Simulation summary

crystal, space group, case, method, remark, result
gaseous AsCl2(NHMe)⁺, -, "doublet, cation of: dichloro(methylamino)arsine", ωB97X-D3(BJ), the ion is at best metastable, ZPVE 1.514 eV
Ir, Fm-3m, "randomly placed interstitial O atoms, 5.8 per 100 lattice sites, atoms at rest, averaged over directions", PBEsol + Kubo-Greenwood, not checked against measurements, residual resistivity ρ0 28.5 μΩ-cm; specific residual resistivity of the defects ρ0/c 4.9 μΩ cm per % of sites
O vacancy near the amorphous HfO2/amorphous In3GaZn2O8 interface, -, "6.3 Å into the amorphous In3GaZn2O8 from interface 2, total charge +1, reaction: H in the O vacancy → the vacancy + H on a nearby anion", r2SCAN, one path at one site in one model; the products have a lower arrangement; not checked against measurements, reverse reaction barrier 1.20 eV; reaction energy (negative = exothermic) 0.11 eV
amorphous Ta2O5 surface bearing 4.7 OH groups per nm², -, "reaction O-H* + O-Hf(NMe2)3* → (O)2Hf(NMe2)2* + HNMe2 (later ligand exchange; following O-H* + Hf(NMe2)4 → O-Hf(NMe2)3* + HNMe2; the grafted Hf is bonded to one O and one OH of the surface), 1.27 nm² simulation cell", HSE06-D3(BJ)//r²SCAN+rVV10, r2SCAN+rVV10 missed its lab check on barriers; one patch of a glass that a learned potential made, "Ea from the start of the path 0.74 eV; reverse barrier from the adsorbed products 1.27 eV; maximum uphill energy along the full pathway through desorption, from any state to any later one 1.83 eV"
ordered Sc0.125Al0.875N, Cm, "substitutional carbon on the nitrogen site, at the 4b lattice site of an ordered alloy, surrounded by 3 aluminum and 1 scandium atoms averaging 1.91 Å from the site", r2SCAN, this charge state isn't settled, Bader charge on C for defect charge state q = +1 -1.88 e
Ge-I, -, "substitutional silicon, neutral defects at 1e20 cm⁻³", PBEsol (partly with r²SCAN force constants) + T-matrix and Boltzmann transport, the same calculation in r2SCAN missed its lab check; the host's gap nearly or wholly closes in this functional, mean phonon-defect scattering rate at 0.5 THz (mass perturbation only) 0.0052 ns⁻¹; mean phonon-defect scattering rate at 1 THz (mass perturbation only) 0.089 ns⁻¹; mean phonon-defect scattering rate at 1.5 THz (mass perturbation only) 0.64 ns⁻¹; mean phonon-defect scattering rate at 2 THz (mass perturbation only) 4.1 ns⁻¹; mean phonon-defect scattering rate at 3 THz (mass perturbation only) 19 ns⁻¹; mean phonon-defect scattering rate at 4 THz (mass perturbation only) 4.0 ns⁻¹
a-Al2O3 with an OH site density of 7.2 sites/nm², -, "inhibitor layer of isopropanol (bound by iPrOH + OH* → C3H7O* + H2O), 1.11 nm² periodic slab model", optB88-vdW//r²SCAN+rVV10, r2SCAN+rVV10 missed its lab check on layers' densities and losses; one patch of a glass that a learned potential made; the slab has a lower form, "saturation coverage, until sites run out or further molecules gain over 0.6 eV less than the first 3.6 molecules per nm²"
amorphous InGaZnO4 (a-InGaZnO4), -, "In atom (bonded to 6 O; 3.94 Å from the defect) at interstitial H (charge -1; as H on metal; nearest metals Zn at 1.7 Å, In at 1.9 Å, Zn at 2.4 Å, In at 3.1 Å and Ga at 3.5 Å)", HSE06 on r²SCAN geometries, "such values missed their lab check, which had only other elements; a learned potential made the glass; usually not the lowest form at this charge", indium-115 quadrupolar coupling C_Q -162 MHz
a-In–Ga–Zn–O with cation ratio In:Ga:Zn = 4:2:3, -, "O atom (neighbours Ga at 1.78 Å (which has 4 O), In at 2.05 Å (5 O)), sample 4, generated by quenching, no defect introduced, smeared by 1 eV, energy axis anchored to the peak position measured for ZnO", r²SCAN with a full core hole, not checked against measurements; a learned potential made the glass, absolute height of the 1st of 3 peaks in the oxygen K-edge absorption spectrum 1.08 Mb; X-ray absorption cross-section σ at the 2nd of 3 O K-edge peaks 0.75 Mb; O K-edge absorption cross section at the 3rd of 3 peaks 0.44 Mb
Pca21-phase Hf0.5Zr0.5O2 doped with 12.5% Gd and 6.25% Ti (cation-site basis) and containing 3.12% compensating O vacancies (O-site basis), -, "zero stress, one Hf13Zr13Gd4Ti2O62 special quasirandom structure (SQS)", LDA, not checked against measurements; the polar phase is strongly distorted, arithmetic mean of the Voigt and Reuss bulk moduli 217 GPa; shear modulus G (VRH) 89 GPa
amorphous In-Ga-Zn oxide (In:Ga:Zn = 2:1:1), -, "In atom (bonded to 5 O; 3.50 Å from the defect) at an O vacancy (charge +2; the missing O was bonded to 2 In, 1 Ga and 1 Zn; nearest metals In at 2.1 Å, Zn at 2.4 Å, Ga at 2.4 Å, In at 2.7 Å and In at 3.5 Å)", r2SCAN, "not checked against measurements; a learned potential made the glass; the structure isn't a minimum in HSE06; without the cell's charged background, about 0.2 eV higher per unit of positive charge; with the core hole its sign may differ", initial-state In 1s core-level shift (CLS) from the mean In binding energy in the defect-free film 0.03 eV; initial-state indium 1s core-electron binding energy minus that of the same atom without the defect 0.05 eV
pristine platinum (111) surface, -, "one impact of a neutral 4 eV Xe atom, 45° off normal, 0 K slab, initial line of flight 1.69 and 0.41 Å from two outermost-layer Pt atoms", r²SCAN molecular dynamics, "one trajectory, not a mean", "final Ek(remaining atoms) at t = 503 fs 0.43 eV; potential-energy increase ΔEp in the final frame, at 503 fs 0.49 eV; cumulative energy removed by heat-bath damping at the end of the run (t = 503 fs) 0.33 eV"
Si(111) surface with each topmost Si atom bonded to one H atom, -, "etch step (*Si)3Si• + NF3(g) → (*Si)3SiF + NF2(g) (the dangling bond taking F from NF3), lateral cell size: 1.15 nm²", transition-state theory on HSE06-D3(BJ)//r²SCAN+rVV10 with a CCSD(T) cluster correction, this method missed its lab check on barriers; semilocal DFT tends to lower or remove radicals' barriers, "log10 of the reaction rate per free site in s⁻¹ from the gas phase at 1 Torr and 25 °C -1.7; log10 of the reaction rate per free site in s⁻¹ from the gas phase at 1 Torr and 250 °C 0.4; log10 of the reaction rate per free site in s⁻¹ from the gas phase at 1 Torr and 600 °C 1.7; log10 k (k in s⁻¹, reaction from the adsorbed state, 25 °C) 7.2"
GaMe3 adsorbed on bare InP(110), -, "coverage 0.68 per nm², intact", HSE06-D3//r²SCAN+rVV10, "the same calculation in r2SCAN+rVV10 missed its lab check; at best metastable, as a reacted form is lower in r2SCAN+rVV10", adsorption energy E_ads (negative = exothermic) -1.36 eV
N on O's site in amorphous In-Zn oxide (In:Zn = 2:1), -, "at an O site originally bonded to In at 2.07 Å, In at 2.15 Å, In at 2.23 Å, In at 2.52 Å", HSE06, "a learned potential made the glass; not checked against measurements, and a related check on crystals missed; a single hole may be bound too weakly; one site in one model", E_CBM - E(+1/0) -0.09 eV; E_CBM - E(0/-1) 0.44 eV; E(+1/0) - E_VBM 2.07 eV; E(0/-1) - E_VBM 1.54 eV
surface-fluorinated monoclinic HfO2(-111) (F coverage: 18.3 atoms/nm²), -, "ligand transfer F* + B(CH3)3 → CH3* + BF(CH3)2, which hands CH3 to a top Hf atom (originally bonded to 5 F and 3 O), in-plane supercell area: 1.31 nm2", r²SCAN+rVV10, "the starting site has a lower form; the surface is metastable, as it has a lower form", "r(C–Hf) for the newly formed bond, product 2.19 angstrom"
unsupported (210) nanosheet of 16 cation layers taken from cubic rock-salt MgO (Fm-3m), -, without adsorbed species, PBEsol on r²SCAN+rVV10 geometries, not checked against measurements, surface energy (mean of both faces) 1.7 J m⁻²; energy relative to the bulk rock salt (Fm-3m) phase 267.3 meV per cation; absolute vacuum-level difference between the two surfaces 0.00 eV
PbTa3S6, P6_3/mcm, after r2SCAN structural relaxation, LAK, -, "ρλ along the a axis at constant λ 26.8 ×10⁻¹⁶ Ω m²; ρλ along the c axis at constant λ 423 ×10⁻¹⁶ Ω m²; resistivity × mean free path (constant MFP, based on direction-averaged conductivity) 38.9 ×10⁻¹⁶ Ω m²"
reaction Mo(N(CH3)2)3(NH)* → Mo(N(CH3)2)3* + NH* on Mo/N-terminated β-Mo2N(001), -, -, harmonic transition-state theory on r²SCAN+rVV10//rev-vdW-DF2, the same calculation in rev-vdW-DF2 missed its lab check on barriers, "log₁₀ of the forward rate constant kf (s⁻¹) at 200 °C 0.5; log₁₀ of the forward rate constant kf (s⁻¹) at 300 °C 2.7; log₁₀ of the forward rate constant kf (s⁻¹) at 400 °C 4.3; log10 of the reverse rate constant in s⁻¹ at 300 °C, per site at unit coverages 1.9"
wurtzite AlN doped with 8.33% B on the cation sites, -, "(0001) film, in-plane biaxial strain -1%, a single quasi-random Al44B4N48 configuration", PBEsol, not checked against measurements, a 3.039 angstrom; unit-cell parameter c 4.943 angstrom
gaseous As(OMe)3, -, name: trimethoxyarsine, r²SCAN-D4//ωB97X-D3(BJ), not checked against measurements; the ion is at best metastable, EA_ad -0.11 eV; VDE of the anion 1.72 eV
HCOOH(ads) → COOH(ads) + H(ads) on Mo(110) at an O precoverage of 10.7 nm⁻², -, periodic surface cell of 1.12 square nanometres, optB88-vdW//rev-vdW-DF2, "the same calculation in rev-vdW-DF2 missed its lab check on clean surfaces' barriers; the layer has a lower arrangement that the search missed; the barrier may be far too high, as the path may not begin at the reactant's lowest pose; counts from the reactant's rearranged layer; the top may be too high, as its layer is in a higher form than the reactant's; any barrier to entering the layer is left out", "apparent activation barrier, referenced to the gas-phase reactant -0.33 eV"
Si0.5Ge0.5(100)(2×1) with one F per dimer atom, -, "etch step (*Si)2(*SiF)GeF + F(g) → (*Si)(*SiF)GeF2 + *Si• (F• breaking the Ge-Si back bond, from the Ge side), initial bond lengths at one Ge site: Ge–F 1.74 Å, Ge–Si 2.40, 2.41, 2.46 Å, cell area 1.22 nm²", r²SCAN+rVV10, this method missed its lab check on barriers; no saddle was found; one random arrangement of the alloy; semilocal DFT tends to lower or remove radicals' barriers, ETS − EIS 0.00 eV
gas-phase oxidative addition IrCp + SiH2Cl2 → Ir(SiH2Cl)CpCl, -, -, collision theory for hard spheres 5 Å across, "not checked against measurements; no saddle was found, and the real rate may be far lower; needs a change of spin, so may be far slower; may be far slower at low pressure", log10 of the upper limit to the high-pressure rate constant (cm³ molecule⁻¹ s⁻¹) for the singlet pathway at 100 °C -9.6; log10 of the upper limit to the high-pressure rate constant (cm³ molecule⁻¹ s⁻¹) for the singlet pathway at 200 °C -9.5; log10 of the upper limit to the high-pressure rate constant (cm³ molecule⁻¹ s⁻¹) for the singlet pathway at 300 °C -9.5; log10 of the upper limit to the high-pressure rate constant (cm³ molecule⁻¹ s⁻¹) for the singlet pathway at 400 °C -9.5